Formula & Functional & Remark & Result \\
\hline
H/Mg(0001) (single adatom) & transition-state theory on RPBE with r2SCAN+rVV10's prefactor & the same calculation in r2SCAN+rVV10 missed its lab check on barriers; only a scale, as the barrier is under 3 kT & hopping rate per path in the easiest direction at 400 °C 9.5e+11 s⁻¹ \\
isolated Co adatom on strained Pt(111) (in-plane ε_xx = ε_yy = −3%) & transition-state theory on RPBE with r2SCAN+rVV10's prefactor & not checked against measurements & hopping rate per path in the easiest direction at 25 °C 4.5e+09 s⁻¹; hopping rate per path in the easiest direction at 100 °C 1.6e+10 s⁻¹; hopping rate per path in the easiest direction at 250 °C 6.8e+10 s⁻¹ \\
isolated manganese adatom on the (111) surface of copper subjected to 1.5% tensile biaxial strain & transition-state theory on RPBE with r2SCAN+rVV10's prefactor & not checked against measurements; only a scale, as the barrier is under 3 kT & hopping rate per path in the easiest direction at 25 °C 5.2e+11 s⁻¹; hopping rate per path in the easiest direction at 100 °C 6.5e+11 s⁻¹; hopping rate per path in the easiest direction at 250 °C 8.4e+11 s⁻¹; hopping rate per path in the easiest direction at 400 °C 9.7e+11 s⁻¹ \\
Hf/Re(0001) (single adatom) & transition-state theory on RPBE with r2SCAN+rVV10's prefactor & the same calculation in r2SCAN+rVV10 missed its lab check on barriers & hopping rate per path in the easiest direction at 25 °C 7.8e+07 s⁻¹; hopping rate per path in the easiest direction at 100 °C 5.7e+08 s⁻¹; hopping rate per path in the easiest direction at 250 °C 5.5e+09 s⁻¹; hopping rate per path in the easiest direction at 400 °C 1.9e+10 s⁻¹ \\
single Zn adatom on one-layer MoTe2 & transition-state theory on HSE06//r2SCAN+rVV10 with r2SCAN+rVV10's prefactor & the same calculation in r2SCAN+rVV10 missed its lab check on barriers; only a scale, as the barrier is under 3 kT & hopping rate per path in the easiest direction at 25 °C 4.5e+11 s⁻¹; hopping rate per path in the easiest direction at 100 °C 5.3e+11 s⁻¹; hopping rate per path in the easiest direction at 250 °C 6.2e+11 s⁻¹; hopping rate per path in the easiest direction at 400 °C 6.9e+11 s⁻¹ \\